Calculated properties

According to r2SCAN, F on O's site next to interstitial H in alpha-SnO (P4/nmm) (charge +2) (remark: such values missed their lab check, which had only other elements) has an initial-state shift in Sn 3d core-electron binding energy (ΔCEBE) from its perfect-crystal value, for a single atom 2.1 Å from the defect center of 0.67 eV, an initial-state shift in Sn 3d core-electron binding energy (ΔCEBE) from its perfect-crystal value, for a single atom 2.2 Å from the defect center of 0.61 eV, an initial-state shift in Sn 3d core-electron binding energy (ΔCEBE) from its perfect-crystal value, for a single atom 2.6 Å from the defect center of 0.54 eV, an initial-state Sn 3d ΔBE referenced to the defect-free host (1 atom, distance to defect center 3.5 Å, algebraic minimum over 2 nonequivalent sites at that distance) of 0.28 eV, an initial-state ΔEB(Sn 3d) w.r.t. perfect crystal (one atom at r = 3.5 Å from defect center, higher-valued of 2 site types at this r) of 0.51 eV and an initial-state shift in Sn 3d core-electron binding energy (ΔCEBE) from its perfect-crystal value, for a single atom 3.6 Å from the defect center of 0.42 eV.
At the r2SCAN level, an O atom (of a hydroxyl; neighbours In at 2.21 Å (which has 5 O), In at 2.24 Å (6 O), In at 2.25 Å (6 O); H at 0.970 Å; 0.97 Å from the defect) at an O vacancy holding two H (charge +2; as one H on metal and a hydroxyl; the missing O was bonded to 3 In and 1 Ga; nearest metals In at 2.1 Å, Ga at 2.2 Å, In at 2.2 Å, In at 2.5 Å and In at 3.4 Å) in amorphous In-Ga oxide (In:Ga = 3:1) (remark: such values missed their lab check; a learned potential made the glass) shows a C_Q(¹⁷O) of -6.28 MHz and an asymmetry parameter of the nuclear quadrupole interaction of 0.41.
According to r2SCAN, an In atom (bonded to 6 O at 2.08 to 2.32 Å) in amorphous In-Zn-O with In:Zn = 2:1 (pristine structure from quench run 8) (remark: such values missed their lab check, which had only other elements; a learned potential made the glass) has a C_Q(¹¹⁵In) of -86 MHz and an asymmetry parameter of the nuclear quadrupole interaction of 0.61.
According to r²SCAN ΔSCF on r²SCAN+rVV10 geometries, a C atom (in a molecule with no bond to the surface; bonded to 3 H and C; one of 2 alike) of intact adsorbed Hf(MeCp)2Me(OMe) on hydroxylated α-Al2O3(0001) surface with 15.3 bridging OH groups per nm² (surface coverage 0.73 nm⁻²) (remark: its lab check passed, but had no case like this) has a C 1s core ionization energy (relative to the vacuum level of the surface with no adsorbate, calibrated using one experimental peak) of 289.49 eV.
According to rev-vdW-DF2, B out-diffusion at the W(100) surface (B_sub → B_ads at 1.2 atoms nm⁻², minimum-energy sites, subsurface site taken within the first 2.15 Å) (remark: not checked against measurements; a host atom moved far off its site; the saddle leads to a state with a displaced host atom) has an effective barrier for the overall process, ZPE not included of 0.72 eV, a ΔE_ZPE (transition state minus initial state) of -0.04 eV and an attempt frequency at 300 °C of 1.1e+13 s⁻¹.
At the TASK on r²SCAN geometries level, 3C-SiC (space group F-43m) doped with 1.5×10²¹ cm⁻³ S occupying 3.12% of the Si sites (neutral dopant in a 3m configuration, repeated periodically, cell clamped at the dopant-free r2SCAN lattice, SO coupling ignored) (remark: not checked against measurements; the conduction band edge is ill-defined) shows a doping-induced energy shift of the bottom level of the split CB edge manifold of -1.036 eV, a spectral weight carried by the lowest level arising from the conduction-band-edge splitting of 12 %, a ΔE of the second-lowest split CBM level (doped minus undoped) of 0.045 eV, a spectral weight of the second-lowest level of the split conduction band edge of 66 %, a change in energy on doping of the third-lowest component of the split conduction band edge of 0.480 eV and a spectral weight of the third-lowest CBM-derived level of 10 %.
At the HSE06 level, the Ca_Ga-Fe_Ga associate in wurtzite GaN (charge -1, spin 5/2, about Cs symmetry, nucleus: Fe with 4 N at 1.89 to 2.00 Å, part of the defect and with the most spin) shows a site spin magnetisation (Voronoi-cell integration) of 4.095 electrons, a spin-up minus spin-down s occupation in the atom's PAW sphere of 0.017 electrons, a site-projected net spin of p character (PAW sphere) of 0.089 electrons and a d-orbital spin population in the atom's PAW sphere of 3.900 electrons.
At the r²SCAN+rVV10//rev-vdW-DF2 level, the reaction Rh(C2H4)2(Cp)* → Rh(C2H4)2* + (Cp)* on Rh(111) precovered with 5.1 H per nm² (surface cell area 1.57 nm²) (remark: the same calculation in rev-vdW-DF2 missed its lab check on clean surfaces' barriers; the path may rise further; only an estimate, as no saddle converged; the slab's lower magnetic state isn't used) shows a transition-state energy relative to the adsorbed reactant of 0.73 eV.
At the transition-state theory on r²SCAN+rVV10 level, the reaction Ca-O + H2 → Ca-H + H-O of one molecule with one Ca-O bond in amorphous CaMgSi2O6 network (bond length 2.47 Å (representative site), attacked Ca bonded to 5 O, leaving O bonded to 1 Si, 2 Mg and 1 Ca, angles to the bond 92°, 97° and 117°) (remark: not checked against measurements; a learned potential made the glass; other bonds change too; may be several orders of magnitude too high; the search is unsure in glasses with a metal; rough, as the saddle's unstable mode wasn't resolved; no tunnelling or back reaction) shows a log₁₀ k (k in s⁻¹, from the reactant complex, 25 °C) of -34.4.
According to HISS, the F dopant at the O site of amorphous Ga-Zn-O with cation ratio Ga:Zn = 5:1 (O site, first shell in the undefected cell: 2 Ga at 1.90, 1.92 Å + 2 Zn at 2.01, 2.12 Å) (remark: a learned potential made the glass; not checked against measurements; one site in one model; one of its charges may have a lower form; includes a lasting rearrangement of the glass) has a (+1/−1) thermodynamic transition level below the conduction band edge of -0.11 eV.
At the PBEsol level, the band of the C-C stretch of CH3 bonded to C (mixed with the rock of CH3 bonded to C; the higher in wavenumber of 2 such; one mode per cell) at the reacting site after the step Ge-H* + Hf(NEtMe)4 → Ge-Hf(NEtMe)3* + HNEtMe on (2×1)-reconstructed Ge(100) surface with each dimer atom capped by a single H (cell area 1.3 nm²) (remark: not checked against measurements; the product may have lower forms; rough, from few k-points) shows a sum of the two in-plane components of the infrared intensity per cell of 1.7 km/mol.
According to r²SCAN+rVV10, the ligand transfer F* + SiCl4 → Cl* + SiFCl3, which hands Cl to a top Ga atom (originally bonded to 5 F; already with 2 Cl in place of as many F) on GaF3(01-12) at its fivefold site (2.01 nm² cell) (remark: not checked against measurements) has a reactant adsorption energy before reaction (negative means binding) of -0.75 eV.
According to DD-RSH-CAM, a Pd_Ge center in rutile GeO2 has a nearest-neighbour Pd–O distance, charge state 0 of 1.94 Å, an off-centre displacement of the Pd atom at charge 0 of 0.00 Å, a nearest-neighbour Pd–O distance, charge state -1 of 1.97 Å, an off-centre displacement of the Pd atom at charge -1 of 0.00 Å, a nearest-neighbour Pd–O distance, charge state -2 of 2.09 Å and an off-centre displacement of the Pd atom at charge -2 of 0.00 Å.
At the r2SCAN level, an In atom (bonded to 5 O; 3.98 Å from the defect) at an O vacancy holding one H (charge +1; as H on metal; the missing O was bonded to 1 In and 2 Ga; nearest metals Ga at 1.7 Å, Ga at 1.8 Å, In at 2.6 Å, Ga at 3.3 Å and In at 3.7 Å) in amorphous In-Ga-O with In:Ga = 1:5 (remark: such values missed their lab check, which had only other elements; a learned potential made the glass) shows a C_Q(¹¹⁵In) of 191 MHz and an asymmetry parameter of the nuclear quadrupole interaction of 0.52.
According to HSE06 ΔSCF on r²SCAN+rVV10 geometries, a surface O atom (bonded to H and Si, and to Al of the adsorbate; 0.5 Å below the adsorbate-free surface's top heavy atom) beside the adsorbed product of the step O-H* + O-AlBr2* → (O)2AlBr* + HBr (earlier: AlBr3 monomer binds at O-H and loses Br as HBr) on non-crystalline SiO2 carrying 4.1 OH per nm² of surface (surface coverage 0.69 nm⁻²) (remark: its lab check passed, but had no case like this; one small patch, and a learned potential made the glass; the surface is metastable, as it has a lower form; the product may have lower forms) has an O 1s core ionization energy (relative to the vacuum level of the surface with no adsorbate, calibrated using one experimental peak) of 540.31 eV and an O 1s CLS relative to the substrate component of 2.14 eV.
According to binary-encounter-Bethe (BEB) theory on Hartree-Fock orbitals with an ωB97M-V threshold, gaseous Zn(OAc) (name: (acetato)zinc) (remark: this method missed its lab check) has a maximum total EI cross section of 9.57 Å².
According to r2SCAN, Be on Al's site next to C on N's site in wurtzite AlN (P63mc) (charge +4, C1 symmetry, atom: the defect's Be, with 2 N and 1 C as neighbours) has an Einstein wavenumber ν̃_E in the stiffest direction with the remaining atoms held fixed of 881 cm^-1, a second-highest vibrational wavenumber from the single-atom partial Hessian (all other atoms frozen) of 663 cm^-1 and a ν̃_E (softest axis, all other atoms fixed) of 464 cm^-1.
According to HSE06, a Tc_C center in C (Fd-3m) (charge state 0, S = 1/2, approximately D2d symmetry) has a total spin population on the C atoms of 0.22 electrons and a total spin population on the Tc atoms of 0.78 electrons.
At the r2SCAN level, the C_O-Y_Hf associate in monoclinic HfO2 (P21/c) (O site (3 × Hf, 2.04–2.14 Å), q = +3) (remark: such values missed their lab check) shows an initial-state shift in O 1s core-electron binding energy (ΔCEBE) from its perfect-crystal value, for a single atom 1.5 Å from the defect center of 3.18 eV, an initial-state shift in O 1s core-electron binding energy (ΔCEBE) from its perfect-crystal value, for a single atom 2.2 Å from the defect center of 0.65 eV, an initial-state shift in O 1s core-electron binding energy (ΔCEBE) from its perfect-crystal value, for a single atom 2.3 Å from the defect center of 0.49 eV, an initial-state shift in O 1s core-electron binding energy (ΔCEBE) from its perfect-crystal value, for a single atom 2.5 Å from the defect center of 3.23 eV, an initial-state shift in O 1s core-electron binding energy (ΔCEBE) from its perfect-crystal value, for a single atom 3.0 Å from the defect center of 0.46 eV and an initial-state shift in O 1s core-electron binding energy (ΔCEBE) from its perfect-crystal value, for a single atom 3.1 Å from the defect center of 0.56 eV.
At the HSE06 level, H interstitial near the Ge(001) interface with HfO2 (0.2 Å into the Ge from interface 1, the upper (001) face of Ge against HfO2, bonded to 1 O at charge +1, bonded to 1 O at charge -1, Fermi level at the VBM of Ge, against H2 molecules) (remark: one site in one model; its rebonding leaves an atom further out short of a bond; not checked against measurements) shows an E_form(q = 0) of 1.16 eV.
At the HSE06 level, Ga on Zr's site next to Si on Zr's site in monoclinic ZrO2 (P21/c) (charge 0, spin 1/2, about C1 symmetry, nucleus: O with 1 O at 2.13 Å and 3 Zr at 2.16 to 2.22 Å, with the most spin) (remark: a lower, rearranged state exists) shows an isotropic part of the ¹⁷O hyperfine tensor of -84.2 MHz, a ¹⁷O anisotropic HFCC A_aniso (A∥ = A_iso + 2A_aniso) of -92.0 MHz, an e²qQ/h for ¹⁷O of -8.25 MHz, a nuclear quadrupole coupling asymmetry η of 0.10, a site spin magnetisation (Voronoi-cell integration) of 0.572 electrons and a spin-up minus spin-down s occupation in the atom's PAW sphere of 0.014 electrons.
According to r²SCAN + T-matrix and Boltzmann transport, a C_i center in c-BN (charge state -1, 1 unpaired electron, free-carrier scattering neglected, defect concentration 1 × 10²⁰ cm⁻³) (remark: this method missed its lab check on dopants that give free carriers; the defect's scattering is probably a little low; leaves out scattering by the defect's spin or reorientation) has a ⟨τph-def⁻¹⟩ at 3 THz (IFC perturbation only) of 0.29 ns⁻¹, a ⟨τph-def⁻¹⟩ at 4 THz (IFC perturbation only) of 1.0 ns⁻¹, a ⟨τph-def⁻¹⟩ at 6 THz (IFC perturbation only) of 8.5 ns⁻¹, a ⟨τph-def⁻¹⟩ at 8 THz (IFC perturbation only) of 130 ns⁻¹, a ⟨τph-def⁻¹⟩ at 12 THz (IFC perturbation only) of 110 ns⁻¹ and a ⟨τph-def⁻¹⟩ at 16 THz (IFC perturbation only) of 93 ns⁻¹.
According to r²SCAN-D4//ωB97X-D3(BJ), the gas-phase dissociative electron attachment e⁻ + LaEt2(NH2) → LaEt2 + NH2⁻ (remark: not checked against measurements) has a thermochemical reaction threshold ΔE(0 K) of 3.33 eV.
At the r2SCAN level, Te-doped GaSb (F-43m, 5.5×10²⁰ cm⁻³, 3.12% of Sb sites substituted) (ordered neutral dopants, r2SCAN+rVV10 lattice parameters of the pristine host, spin-orbit coupling neglected) (remark: not checked against measurements) shows a band velocity at EF normalised to the undoped value after correction for band folding by the dopant array of 0.98, an unfolded spectral weight at the Fermi level of 93 %, a Te-projected weight of the band at EF of 3.4 % and a fraction of the band on the replaced host atom prior to doping, at the Fermi surface of 1.6 %.